First-principles data

Na3As-type sodium phosphide by r2SCAN → electric field gradient Vzz at P 0.91 ×10²¹ V/m², EFG asymmetry (P) 0.00
Li2RaP2 (I4/mmm) by r2SCAN → electric field gradient Vzz at Li 0.02 ×10²¹ V/m², EFG asymmetry (Li) 0.00, magnitude of e²qQ/h at the Li site 0.020 MHz, position of the highest-frequency peak in the lithium NQR spectrum 0.010 MHz, electric field gradient Vzz at Ra 18.4 ×10²¹ V/m², EFG asymmetry (Ra) 0.00
Ba2YbReO6 (Fm-3m, No. 225) by r2SCAN → electric field gradient Vzz at Ba 1.57 ×10²¹ V/m², EFG asymmetry (Ba) 0.01, magnitude of e²qQ/h at the Ba site 8.96 MHz, position of the highest-frequency peak in the barium NQR spectrum 4.48 MHz, electric field gradient Vzz at O 3.24 ×10²¹ V/m², EFG asymmetry (O) 0.00
Cr2Ti3Sb(PO4)6 (P1, No. 1) by r2SCAN+U → electric field gradient Vzz at Sb -16.0 ×10²¹ V/m², EFG asymmetry (Sb) 0.30, magnitude of e²qQ/h at the Sb site 210 MHz, position of the highest-frequency peak in the antimony NQR spectrum 61.9 MHz
RbCd(SO4)2 (P-3, No. 147) by r2SCAN → electric field gradient Vzz at Rb 4.06 ×10²¹ V/m², EFG asymmetry (Rb) 0.00, magnitude of e²qQ/h at the Rb site 13.1 MHz, position of the highest-frequency peak in the rubidium NQR spectrum 6.56 MHz, electric field gradient Vzz at Cd -3.18 ×10²¹ V/m², EFG asymmetry (Cd) 0.00
BaYPt10 (Pmmm, No. 47) by r2SCAN → electric field gradient Vzz at Ba 10.8 ×10²¹ V/m², EFG asymmetry (Ba) 0.06, magnitude of e²qQ/h at the Ba site 61.6 MHz, position of the highest-frequency peak in the barium NQR spectrum 30.8 MHz, electric field gradient Vzz at Y 9.99 ×10²¹ V/m², EFG asymmetry (Y) 0.17
La2CoCuC (P4/mmm, No. 123) by r2SCAN → electric field gradient Vzz at C -2.98 ×10²¹ V/m², EFG asymmetry (C) 0.00
BaLaMnSe4 (Cmcm, No. 63) by r2SCAN+rVV10 → electric field gradient Vzz at Ba -2.32 ×10²¹ V/m², EFG asymmetry (Ba) 0.05, magnitude of e²qQ/h at the Ba site 13.2 MHz, position of the highest-frequency peak in the barium NQR spectrum 6.62 MHz, electric field gradient Vzz at La -8.64 ×10²¹ V/m², EFG asymmetry (La) 0.24
Yb2ZnOsO6 (C2/m, No. 12) by r2SCAN → electric field gradient Vzz at Zn 4.66 ×10²¹ V/m², EFG asymmetry (Zn) 0.37, magnitude of e²qQ/h at the Zn site 13.7 MHz, position of the highest-frequency peak in the zinc NQR spectrum 4.02 MHz
LaPd2Al8 (C2/m, No. 12) by r2SCAN → electric field gradient Vzz at La 4.02 ×10²¹ V/m², EFG asymmetry (La) 0.09, magnitude of e²qQ/h at the La site 20.0 MHz, position of the highest-frequency peak in the lanthanum NQR spectrum 4.29 MHz, electric field gradient Vzz at Pd -1.38 ×10²¹ V/m², EFG asymmetry (Pd) 0.98
Ba3Tl4Sb4 (Immm, No. 71) by r2SCAN+rVV10 → electric field gradient Vzz at Tl -15.8 ×10²¹ V/m², EFG asymmetry (Tl) 0.74
TlMnInF6 (P-31c) by r2SCAN+U → electric field gradient Vzz at In 3.42 ×10²¹ V/m², EFG asymmetry (In) 0.00, magnitude of e²qQ/h at the In site 63.8 MHz, position of the highest-frequency peak in the indium NQR spectrum 10.6 MHz, electric field gradient Vzz at F 6.28 ×10²¹ V/m², EFG asymmetry (F) 0.80
L10 CoNi (P4/mmm, No. 123) by r2SCAN → electric field gradient Vzz at Co -3.32 ×10²¹ V/m², EFG asymmetry (Co) 0.00, magnitude of e²qQ/h at the Co site 33.8 MHz, position of the highest-frequency peak in the cobalt NQR spectrum 7.23 MHz, electric field gradient Vzz at Ni -0.88 ×10²¹ V/m², EFG asymmetry (Ni) 0.00
BaGaAl (C2) by r2SCAN → electric field gradient Vzz at Ga -6.97 ×10²¹ V/m², EFG asymmetry (Ga) 0.10, magnitude of e²qQ/h at the Ga site 28.8 MHz, position of the highest-frequency peak in the gallium NQR spectrum 14.4 MHz, electric field gradient Vzz at Al -2.35 ×10²¹ V/m², EFG asymmetry (Al) 0.10
Ti6CBi (R-3m, No. 166) by r2SCAN → electric field gradient Vzz at Bi 22.0 ×10²¹ V/m², EFG asymmetry (Bi) 0.00, magnitude of e²qQ/h at the Bi site 224 MHz, position of the highest-frequency peak in the bismuth NQR spectrum 37.4 MHz
Mg2Pd4Zn3 (C2/m) by r2SCAN → electric field gradient Vzz at Mg 0.84 ×10²¹ V/m², EFG asymmetry (Mg) 0.09, magnitude of e²qQ/h at the Mg site 4.06 MHz, position of the highest-frequency peak in the magnesium NQR spectrum 1.22 MHz
VP2O7 (C2/c) by r2SCAN+U → electric field gradient Vzz at V 6.57 ×10²¹ V/m², EFG asymmetry (V) 0.08, magnitude of e²qQ/h at the V site 8.26 MHz, position of the highest-frequency peak in the vanadium NQR spectrum 1.77 MHz, electric field gradient Vzz at P -5.80 ×10²¹ V/m², EFG asymmetry (P) 0.82
CsK(OH)I (P21/m, No. 11) by r2SCAN+rVV10 → electric field gradient Vzz at Cs 6.24 ×10²¹ V/m², EFG asymmetry (Cs) 0.41, magnitude of e²qQ/h at the Cs site 0.518 MHz, position of the highest-frequency peak in the cesium NQR spectrum 0.109 MHz, electric field gradient Vzz at K 1.25 ×10²¹ V/m², EFG asymmetry (K) 0.02
Sc4VRu5 (P4/mmm, No. 123) by r2SCAN → electric field gradient Vzz at V -0.56 ×10²¹ V/m², EFG asymmetry (V) 0.00, magnitude of e²qQ/h at the V site 0.699 MHz, position of the highest-frequency peak in the vanadium NQR spectrum 0.150 MHz
Sr3Al3Si2 (Cmcm, No. 63) by r2SCAN → electric field gradient Vzz at Si 1.18 ×10²¹ V/m², EFG asymmetry (Si) 0.67
Nb6MnRh (Pm-3) by r2SCAN → electric field gradient Vzz at Nb 10.9 ×10²¹ V/m², EFG asymmetry (Nb) 0.13, magnitude of e²qQ/h at the Nb site 84.2 MHz, position of the highest-frequency peak in the niobium NQR spectrum 14.0 MHz, electric field gradient Vzz at Mn 0.00 ×10²¹ V/m², electric field gradient Vzz at Rh 0.00 ×10²¹ V/m²
Ni2TaAl (P63/mmc, No. 194) by r2SCAN → electric field gradient Vzz at Ni 0.12 ×10²¹ V/m², EFG asymmetry (Ni) 0.00, magnitude of e²qQ/h at the Ni site 0.470 MHz, position of the highest-frequency peak in the nickel NQR spectrum 0.235 MHz, electric field gradient Vzz at Ta -27.1 ×10²¹ V/m², EFG asymmetry (Ta) 0.00
RbLuFeS3 (P21/m, No. 11) by r2SCAN+rVV10 → electric field gradient Vzz at Rb -3.87 ×10²¹ V/m², EFG asymmetry (Rb) 0.56, magnitude of e²qQ/h at the Rb site 12.5 MHz, position of the highest-frequency peak in the rubidium NQR spectrum 6.56 MHz, electric field gradient Vzz at Lu 7.27 ×10²¹ V/m², EFG asymmetry (Lu) 0.31
Gd2InGe2 (P4/mbm, No. 127) by r2SCAN → electric field gradient Vzz at Gd 10.0 ×10²¹ V/m², EFG asymmetry (Gd) 0.46, magnitude of e²qQ/h at the Gd site 308 MHz, position of the highest-frequency peak in the gadolinium NQR spectrum 159 MHz, electric field gradient Vzz at In -8.46 ×10²¹ V/m², EFG asymmetry (In) 0.00
Ra4LuMn3O12 (R-3m) by r2SCAN+U → electric field gradient Vzz at Lu 5.06 ×10²¹ V/m², EFG asymmetry (Lu) 0.00, magnitude of e²qQ/h at the Lu site 427 MHz, position of the highest-frequency peak in the lutetium NQR spectrum 91.6 MHz
BaIn3Ge2 (C2/m, No. 12) by r2SCAN → electric field gradient Vzz at Ba 3.55 ×10²¹ V/m², EFG asymmetry (Ba) 0.86, magnitude of e²qQ/h at the Ba site 20.3 MHz, position of the highest-frequency peak in the barium NQR spectrum 11.3 MHz
ScGa2Sn (P4/mmm, No. 123) by r2SCAN → electric field gradient Vzz at Sc -0.72 ×10²¹ V/m², EFG asymmetry (Sc) 0.00, magnitude of e²qQ/h at the Sc site 3.85 MHz, position of the highest-frequency peak in the scandium NQR spectrum 0.825 MHz, electric field gradient Vzz at Ga 6.10 ×10²¹ V/m², EFG asymmetry (Ga) 0.20
RbNaHgI4 (P21/m) by r2SCAN+rVV10 → electric field gradient Vzz at Rb -2.02 ×10²¹ V/m², EFG asymmetry (Rb) 0.23, magnitude of e²qQ/h at the Rb site 6.51 MHz, position of the highest-frequency peak in the rubidium NQR spectrum 3.29 MHz, electric field gradient Vzz at Na -0.64 ×10²¹ V/m², EFG asymmetry (Na) 0.24
TbTl3 (Pm-3m, No. 221) by r2SCAN → electric field gradient Vzz at Tb 0.00 ×10²¹ V/m², electric field gradient Vzz at Tl 29.2 ×10²¹ V/m², EFG asymmetry (Tl) 0.00
SrAg2Te2 (Pnma, No. 62) by r2SCAN+rVV10 → electric field gradient Vzz at Sr -2.84 ×10²¹ V/m², EFG asymmetry (Sr) 0.59, magnitude of e²qQ/h at the Sr site 20.9 MHz, position of the highest-frequency peak in the strontium NQR spectrum 3.39 MHz
Zr3O (P6322, No. 182) by r2SCAN → electric field gradient Vzz at Zr 3.13 ×10²¹ V/m², EFG asymmetry (Zr) 0.82, magnitude of e²qQ/h at the Zr site 13.3 MHz, position of the highest-frequency peak in the zirconium NQR spectrum 3.63 MHz, electric field gradient Vzz at O -0.55 ×10²¹ V/m², EFG asymmetry (O) 0.00
Ba(VO)2(PO4)2 (P21/c) by r2SCAN+U → electric field gradient Vzz at Ba -9.23 ×10²¹ V/m², EFG asymmetry (Ba) 0.91, magnitude of e²qQ/h at the Ba site 52.6 MHz, position of the highest-frequency peak in the barium NQR spectrum 29.8 MHz